Computed values

[MS2] cubic GaAs, (111)-plane biaxial strain: +3%, cell clamped out of plane: energy relative to the unstrained cell = 21.83 meV/atom, mean in-plane stress, positive in tension = 4.372 GPa